Calculated properties

DFT-r2SCAN gives interstitial O near the interface of SiO2 on Si0.5Ge0.5(001) strained to Si (0.3 Å into the amorphous SiO2 from interface 1, bonded to 2 Si at charge 0, bonded to 2 Si at charge -2) (remark: one site in one model; a metastable level in HSE06; its rebonding leaves an atom further out short of a bond; the same calculation in HSE06 missed its lab check) a thermodynamic charge-state transition energy (-1/-2) from the valence band top of Si<sub>0.5</sub>Ge<sub>0.5</sub> of 0.42 eV.

r²SCAN ΔSCF predicts that a Ga atom (with a share of the trapped electrons; neighbours O at 1.88, 1.90 and 1.94 Å; nearest metal In at 2.86 Å; 1.31 Å from the defect) at an O vacancy (charge 0; the missing O was bonded to 2 In and 2 Ga; nearest metals Ga at 1.3 Å, In at 1.9 Å, In at 2.2 Å, Ga at 2.6 Å and Ga at 3.6 Å) in amorphous indium-gallium oxide (1:1 In:Ga) (remark: not checked against measurements; a learned potential made the glass) has a ΔBE(Ga 2p) relative to the Ga mean in the defect-free film of -0.89 eV.

r²SCAN ΔSCF on r²SCAN+rVV10 geometries predicts that an As atom (bonded to 2 H and C, and to Cu of the surface) of intact adsorbed AsH2(tBu) on bare Cu(111) (coverage 1.14 per nm²) (remark: not checked against measurements) has a core-level As 3d5/2 binding-energy shift (relative to As bonded to 2 H and C in gaseous AsH2(tBu), after adding the adsorbate-free surface's work function) of -0.62 eV, an initial-state part of the As 3d5/2 shift (relative to As bonded to 2 H and C in gaseous AsH2(tBu), after adding the adsorbate-free surface's work function) of 2.09 eV and a final-state (screening) part of the As 3d5/2 shift (relative to As bonded to 2 H and C in gaseous AsH2(tBu), after adding the adsorbate-free surface's work function) of -2.71 eV.

r²SCAN+rVV10 gives a cluster of 5 iron atoms on adsorbate-free CoSi<sub>2</sub>(111) whose surface is a Si-Co-Si trilayer (remark: this method missed its lab check; reactions weren't searched for, so a lower one may exist) an energy of the configuration with broken surface bonds relative to the lowest-energy intact one of 0.08 eV.

BEEF-vdW on rev-vdW-DF2 geometries predicts that an ordered monolayer of the aminosilane C15H36N2Si (O-H* + R-SiMe2(NMe2) → O-SiMe2R* + HNMe2, R = 11-aminoundecyl) on hydroxylated (0001) surface of α-quartz SiO<sub>2</sub> (geminal silanols, 9.7 OH/nm²) (packing density 2.44 molecules/nm², 2 per supercell) (remark: this kind of calculation missed its lab check; such changes were mostly too negative) has a work function shift ΔΦ on coating (vacuum-level step, excluding band bending) of -0.61 eV.

r²SCAN+rVV10 on rev-vdW-DF2 geometries gives an ordered monolayer of the phosphonic acid C2H7O3P (R-PO(OH)2 → RPO3H* + H*, R = ethyl, H* on a surface anion) on bare (10-10) surface of GaN (packing density 4.06 molecules/nm², 2 per supercell) (remark: not checked against measurements; protons moved, so the layer isn't quite the equation's product) a per-molecule reaction energy ΔE<sub>r</sub> (from the uncoated surface and gaseous reactant, ΔE<sub>r</sub> < 0 favorable) of -4.77 eV.

RPBE gives a single Zr atom adsorbed on Os(0001) (remark: the same calculation in r2SCAN+rVV10 missed its lab check on metal adatoms) an adsorption energy referenced to the isolated gas-phase atom (negative if bound) of -6.803 eV.

ωB97M-V/SMD//B3LYP-D4 predicts that the first transition state in the aqueous oxidation of the Ga-P bond of Ga(OH)2(H2O)-PH2 (a cluster model of GaP) by H2O2 with H3O⁺ (3 further explicit waters, etchant at 1 mol/L, its parts already together, multistep oxidation; at this point: 3 H transfers) has a Ga-P WBO (bond to leaving group) of 0.83, an IAO partial charge of the central Ga of 1.18 e and an IAO-derived partial atomic charge on the P being displaced of 0.05 e.

DFT-HSE06 predicts that Te on O's site in monoclinic ZrO2 (P21/c) (charge +1, spin 1/2, on the O site with 3 Zr at a mean 2.09 Å, about C1 symmetry, nucleus: O with 3 Zr at 2.05 to 2.18 Å, 3.24 Å from the atom with the most spin) (remark: this charge is never the stable one) has a smallest-magnitude principal value of the ¹⁷O hyperfine tensor of -2.98 MHz, an oxygen-17 hyperfine interaction tensor eigenvalue with the middle absolute value of -3.22 MHz, an oxygen-17 hyperfine interaction tensor eigenvalue farthest from zero of -11.0 MHz and a core correction A<sub>1c</sub> to the ¹⁷O Fermi-contact hyperfine coupling of 1.92 MHz.

HSE06 on r²SCAN geometries gives an extra Mn atom in organosilicate glass (SiCOH) with CH2 as a quarter of its bridges (charge +1, Fermi level at mid-gap, mean over cells' lowest sites) (remark: not checked against measurements; the glass is a bond-switching model) an E<sub>sol</sub> (ref. free Mn atom) of -0.48 eV.

transition-state theory on rev-vdW-DF2//r²SCAN+rVV10 gives the reaction PH2C(CH3)3(g) → PHC(CH3)3* + H* (dissociative adsorption; PHC(CH3)3 goes to the In atom and H to the Sb atom) at two bonded surface atoms (bare In and bare Sb) on bare InSb(110) (1.80 nm² simulation cell) (remark: r2SCAN+rVV10 missed its lab check on barriers) a log10(k/s⁻¹) from the adsorbed state at 300 °C of 0.2, a log10(k/s⁻¹) from the adsorbed state at 400 °C of 2.1 and a log10(k/s⁻¹) from the adsorbed state at 500 °C of 3.5.

ωB97X-D3(BJ) predicts that an intermediate of the gas-phase reaction Mo(N(CH3)2)4 + cyclo[NHSiH2NHSiH2] → Mo(NHSiH2NHSiH2N(CH3)2)(N(CH3)2)3 (singlet, whose only reacting bonds are the old Mo-N and the old Si-N and the new Si-N, off the path; second reactant: a molecular model of a silazane ring of two Si; surface modeled: silicon nitride) has a length of the additional Mo-Si bond between the two reactants of 2.70 Å, a Mayer bond order of the additional Mo–Si bond between the two reactants of 0.27, a length of the additional Mo-H bond between the two reactants of 1.87 Å, a Mayer bond order of the additional Mo–H bond between the two reactants of 0.46 and a net Hirshfeld charge on the first reactant moiety of 0.14 e.

ωB97X-D3(BJ) predicts that gaseous TaCl4(NiPr2) (name: tetrachloro(diisopropylamido)tantalum) has a ZPVE of 5.503 eV.

DFT-r2SCAN gives an O atom (bonded to 2 In, 1 Ga and 1 Zn at 1.82 to 2.40 Å) in amorphous multicomponent oxide with In, Ga and Zn cations in a mole ratio of 2:1:1 (melt-quench model no. 8, without defects) (remark: such values missed their lab check; a learned potential made the glass) a ¹⁷O NMR quadrupolar coupling parameter C_Q of -3.15 MHz and a η (EFG) of 0.81.

DFT-r2SCAN predicts that an O atom (bonded to 2 Ga and 1 Zn; 3.76 Å from the defect) at interstitial H (charge +1; as a hydroxyl; nearest metals Ga at 2.4 Å, Zn at 2.4 Å, Ga at 3.0 Å, Zn at 3.1 Å and Zn at 3.5 Å) in amorphous gallium-zinc oxide (1:1 Ga:Zn) (remark: such values missed their lab check; a learned potential made the glass) has a ¹⁷O NMR quadrupolar coupling parameter C_Q of 3.88 MHz and a η (EFG) of 0.71.

binary-encounter-Bethe (BEB) theory on G0W0 levels//ωB97X-D3(BJ) gives gaseous GaCl(NH2) (name: amidochlorogallium) (remark: not checked against measurements) a k<sub>iz</sub> (Maxwellian, T<sub>e</sub> = 2 eV) of 3.3e-16 m³/s, a k<sub>iz</sub> (Maxwellian, T<sub>e</sub> = 3 eV) of 2.5e-15 m³/s, a k<sub>iz</sub> (Maxwellian, T<sub>e</sub> = 5 eV) of 1.5e-14 m³/s and a k<sub>iz</sub> (Maxwellian, T<sub>e</sub> = 10 eV) of 7.1e-14 m³/s.

DFT-r2SCAN predicts that cubic RuSi (Pm-3m) (compression ∥ [100], all other σ<sub>ij</sub> = 0) (remark: past the first instability in r2SCAN) has a stiffness of the softest long-wavelength acoustic mode at 12% compressive strain of 57.0 GPa and a stiffness of the softest long-wavelength acoustic mode at 14% compressive strain of -59.3 GPa.

DFT-r2SCAN predicts that fluorine in an interstitial position (F<sub>i</sub>) in tetragonal RuO<sub>2</sub> (P4<sub>2</sub>/mnm) (alternative low site, F in a 2 Ru + 4 O environment, host O displaced, 1.19 Å from the nearest perfect-lattice O site) (remark: run without spin, though r2SCAN would give the crystal moments) has a partial charge on fluorine from Bader analysis of -0.61 e and a QTAIM atomic basin volume of F of 8.5 Å^3.

DFT-PBEsol predicts that monoclinic Hf<sub>0.75</sub>Zr<sub>0.25</sub>O<sub>2</sub>, space group P21/c, with Si substituted on 6.25% of the cation sublattice (0 GPa, Hf<sub>23</sub>Zr<sub>7</sub>Si<sub>2</sub>O<sub>64</sub> quasirandom supercell, single configuration) (remark: not checked against measurements) has a mean optical dielectric constant of 4.93.

DFT-PBEsol predicts that the band of the Si-N stretch of NH bonded to Hf and Si (one mode per cell) at the reacting site after the step N-H* + Hf(NMe2)4 → N-Hf(NMe2)3* + HNMe2 on β-Si3N4(0001) with 6.0 NH2 and 6.0 NH per nm² (1.5 nm² cell) (remark: the product may have lower forms) has a mean length of the bonds involved in the stretch of 1.711 Å.

ωB97X-D3(BJ) predicts that the homogeneous gas reaction in which TiH<sub>3</sub>I and SiH<sub>4</sub> swap ligands to yield TiH<sub>4</sub> and SiH<sub>3</sub>I has a S(products) − S(reactants) at 298 K and 1 bar of -2.4 J/(mol K) and a ΔZPE_rxn of -3.9 kJ mol⁻¹.

r²SCAN+rVV10 predicts that a (001) superlattice of perovskite BaTiO3 and BaZrO3 (3 and 1 cation planes in turn, stress-free, space group Pmc21, pseudocubic axes a ≤ b) (remark: not checked against measurements) has a mean Ti polar displacement along the a axis of 0.162 Å, a polar displacement parallel to b averaged over titanium sites of 0.162 Å and a polar displacement parallel to c averaged over titanium sites of 0.000 Å.

r²SCAN+rVV10 predicts that the added Zr atom (originally bonded to 6 F) carrying 4 OCH3 (the surface has 4 F fewer) on (100) surface of β-ZrF<sub>4</sub> with one ZrF<sub>4</sub> unit added (in-plane supercell area: 1.54 nm2) has a Zr Bader charge of 2.65 e, a net Bader charge of all ligands of -2.29 e, a Δz(Zr), outward positive of 0.05 Å, a minimum Zr-surface bond length of 2.20 Å and a number of surface bonds retained by the Zr atom of 2.

DFT-r2SCAN gives a lanthanum dopant on a hafnium site (La<sub>Hf</sub>) in orthorhombic HfO<sub>2</sub> (Pca2<sub>1</sub>) (M<sub>tot</sub> = 1 μ_B at q = 0, M<sub>tot</sub> = 0 μ_B at q = -1) (remark: the same atoms are lower as another defect; from an extrapolated curve; such values missed their lab check) a Franck–Condon relaxation energy in charge state 0 after a vertical transition from charge state -1 of 0.69 eV and a Huang–Rhys factor S for relaxation in charge state 0 from the geometry of charge state -1 of 21.

DFT-r2SCAN predicts that La on Al's site next to La on Al's site in alpha-Al2O3 (R-3c) (in its lowest form at each charge) (remark: the supercell may bias an open shell's anisotropy; not checked against measurements) has a dE_f/dε_∥ ((001) biaxial strain, tension positive, charge state +1, E<sub>F</sub> = E<sub>VBM</sub>) of -1085 meV/%, a lowest slope of formation energy vs. tensile strain among defect orientations, uniaxial stress along [100], charge +1, Fermi level at the valence band maximum of -417 meV/% and a max ∂E<sub>form</sub>/∂ε for [100] uniaxial stress, tension positive, maximum taken over orientations, charge state q = +1, ε<sub>F</sub> = VBM of -359 meV/%.

DFT-r2SCAN gives Nb migration by the vacancy mechanism in W (Im-3m) (path: the lowest for long-range travel, on W's site, paired with a vacancy of W) (remark: the same calculation in PBEsol missed its lab check) a lowest principal component of the activation elastic dipole tensor, transition state minus the orientation average of the ground state (positive if the crystal expands) of -4.8 eV, an intermediate principal component of the activation elastic dipole, saddle point minus orientation-averaged ground state (positive if it expands the crystal) of 4.4 eV and a largest eigenvalue of ΔP<sub>ij</sub> = P<sub>ij</sub>(saddle) − ⟨P<sub>ij</sub>(ground state)⟩ averaged over orientations (positive for lattice expansion) of 5.1 eV.

r²SCAN with HSE06 band edges gives interstitial B in Si2CN4 (Aea2) (remark: a lower state may be missing; a charge may not be stable; the host's gap may be too narrow) a (+/0) charge transition level above the VBM of 3.25 eV, a donor ionization energy (+/0) of 2.52 eV, an acceptor ionization energy (0/−) of 3.35 eV and a (0/−) charge transition level below the CBM of 2.43 eV.

HSE06 on r²SCAN geometries predicts that an O atom (bonded to 3 In; 1.81 Å from the defect) at interstitial H (charge -1; as a hydroxyl; nearest metals In at 2.5 Å, In at 2.7 Å, In at 2.8 Å, In at 3.2 Å and In at 3.3 Å) in amorphous multicomponent oxide with In, Ga and Zn cations in a mole ratio of 4:1:1 (remark: such values missed their lab check; a learned potential made the glass; metals trap two of the electrons, and in HSE06 such forms are almost never as stable as charge +1; includes a lasting rearrangement of the glass) has a ¹⁷O NMR quadrupolar coupling parameter C_Q of 4.36 MHz.

DFT-r2SCAN predicts that substitutional B on the Si site at the core of a vacancy-type Frank partial in cubic Si (Fd-3m) (Burgers vector 1/3⟨111⟩, line along ⟨110⟩, fault plane (111), core structure: 5/7 ring, with every atom fourfold, one defect per 15.4 Å of line) has a shortest interatomic distance from B in the bulk crystal (charge state -1) of 2.08 Å and a net charge on the boron atom from Löwdin population analysis, for the bulk defect with total charge -1 of -0.76 e.

LAK on r²SCAN geometries gives an O atom (bonded to 2 In and 1 Ga; 2.45 Å from the defect) (the higher in coupling of 2 such) at interstitial H (charge -1; as H on metal; nearest metals Ga at 1.6 Å, In at 2.1 Å, Ga at 3.0 Å, Ga at 3.1 Å and Ga at 3.4 Å) in amorphous In-Ga oxide (In:Ga = 2:1) (remark: such values missed their lab check; a learned potential made the glass; usually not the lowest form at this charge) a ¹⁷O NMR quadrupolar coupling parameter C_Q of 5.10 MHz.

binary-encounter-Bethe (BEB) theory on Hartree-Fock orbitals with an ωB97M-V threshold gives gaseous ZnI2 (name: zinc diiodide) (remark: this method missed its lab check) a maximum of the total ionization cross section σ<sub>ion</sub>(E) for electron collisions of 13.0 Å².

transition-state theory with Eckart tunneling on ωB97M-V//ωB97X-D3(BJ) gives the gas-phase ligand exchange AlHF2 + SiH4 → AlH2F + SiH3F (remark: not checked against measurements) a log10 of the per-collision reaction probability at 100 °C in the high-pressure limit of -11.1, a log10 of the per-collision reaction probability at 200 °C in the high-pressure limit of -9.6, a log10 of the per-collision reaction probability at 300 °C in the high-pressure limit of -8.6 and a log10 of the per-collision reaction probability at 400 °C in the high-pressure limit of -7.8.